Task: estimate the LDA result for PdSi2 in Pnnm, #58 (remark: doubtful: it includes the strain energy of another functional's geometry).
Answer: formation energy -0.3 eV/atom

Task: estimate the LAK result for LuTl6Y in P4/mmm, #123 (remark: doubtful: it includes the strain energy of another functional's geometry).
Answer: formation energy 0.0 eV/atom

Task: estimate the PBEsol result for CuMg2MnPt2Ti2 in P-4m2, #115.
Answer: formation energy -0.5 eV/atom

Task: estimate the HSE06 result for As2CsO7V in C2, #5 (remark: doubtful: it includes the strain energy of another functional's geometry).
Answer: formation energy -1.8 eV/atom

Q: What does SevenNet-l3i5 (machine-learned potential) give for Mg3Se2Te in Immm, #71?
A: The formation energy is -1.1 eV/atom.

Q: What does PBEsol give for CoScSi2Ti in C2/m, #12?
A: The formation energy is -0.9 eV/atom.

Q: What does MACE-MPA-0 (machine-learned potential) give for S3V in Cmcm, #63 (remark: not the ground state; doubtful: it includes the strain energy of another functional's geometry)?
A: The formation energy is -0.6 eV/atom.

Task: estimate the WC result for CrN3VZr in P3m1, #156 (remark: doubtful: it includes the strain energy of another functional's geometry).
Answer: formation energy -1.2 eV/atom

Q: What does PET-OMat-S (machine-learned potential) give for AlIn3N2Sb2 in Amm2, #38?
A: The formation energy is 0.2 eV/atom.

Q: What does PET-OMat-S (machine-learned potential) give for FeMo4CoAl6 in Amm2?
A: The formation energy is -0.1 eV/atom.

Task: estimate the LDA result for HfPSiZr in P-6m2, #187.
Answer: formation energy -1.0 eV/atom

Q: What does r²SCAN give for Bi2KO6Sc in R3, #146 (R3-ordered, unlike-pair fraction 38%)?
A: The formation energy is -1.9 eV/atom.

Q: What does vdW-DF3-opt1 give for HgSSnTe in P2/m, #10 (remark: doubtful: it includes the strain energy of another functional's geometry)?
A: The formation energy is -0.2 eV/atom.

Task: estimate the r²SCAN result for CuPd3Sb6Sn2 in R-3, #148.
Answer: formation energy -0.2 eV/atom

Q: What does LAK give for TaTiW4 in F-43m, #216 (remark: doubtful: it includes the strain energy of another functional's geometry)?
A: The formation energy is 0.0 eV/atom.

Q: What does r2SCAN+rVV10 give for ordered Sn0.1875Ge0.75Si0.0625 in R3m, #160?
A: The formation energy is 0.1 eV/atom.

Q: What does HSE06 give for La2NiPdPt8 in P63/mmc, #194 (remark: doubtful: it includes the strain energy of another functional's geometry)?
A: The formation energy is -0.8 eV/atom.

Task: estimate the r²SCAN result for CdSnAs2 in Ama2.
Answer: formation energy -0.2 eV/atom
As measured, CdSnAs2 (I-42d) has a formation enthalpy of -60.7 kJ/mol.

Task: estimate the PBEsol result for CrPd5Cu2 in I4/mmm (remark: not the ground state).
Answer: formation energy -0.1 eV/atom

Task: estimate the PET-OMat-S (machine-learned potential) result for GeNiPdY2 in Imm2, #44.
Answer: formation energy -0.8 eV/atom

Task: estimate the PET-OMat-S (machine-learned potential) result for Ge2Ni in Fm-3m, #225.
Answer: formation energy -0.2 eV/atom

Task: estimate the PBEsol result for Co2Cu3Pt2 in I4mm, #107.
Answer: formation energy 0.0 eV/atom

Q: What does LDA give for Ni2Si in Fm-3m, #225?
A: The formation energy is -0.4 eV/atom.
Measurements on Ni2Si (anti-PbCl2 type, low-temperature form, Pnma) find a formation enthalpy of -132 kJ/mol (298 K).

Q: What does MACE-MPA-0 (machine-learned potential) give for AlGaIn6P8 in Amm2, #38?
A: The formation energy is -0.3 eV/atom.

Q: What does mBEEF give for Ga3NiZr2 in R-3m, #166 (remark: doubtful: it includes the strain energy of another functional's geometry)?
A: The formation energy is -0.7 eV/atom.

Q: What does MACE-MPA-0 (machine-learned potential) give for Hf8Si in I4/mmm, #139?
A: The formation energy is -0.1 eV/atom.

Task: estimate the PET-OMat-S (machine-learned potential) result for Al2PtRh in P4/mmm, #123.
Answer: formation energy -1.0 eV/atom

Q: What does PET-OMat-S (machine-learned potential) give for BaHfSe3 in P63/mmc, #194?
A: The formation energy is -1.6 eV/atom.

Q: What does MACE-MPA-0+D3(BJ) (machine-learned potential) give for ClSbTe in P3m1, #156?
A: The formation energy is -0.5 eV/atom.

Q: What does r2SCAN-L give for FeInY3 in Pm-3m, #221 (remark: doubtful: it includes the strain energy of another functional's geometry)?
A: The formation energy is 0.0 eV/atom.

Task: estimate the PBEsol result for Ag5Cu4Ge2Sb in P3m1, #156.
Answer: formation energy 0.1 eV/atom

Task: estimate the HSE06 result for Al3As8Ga3In2 in P3m1, #156 (P3m1-ordered, unlike-pair fraction 40%).
Answer: formation energy -0.5 eV/atom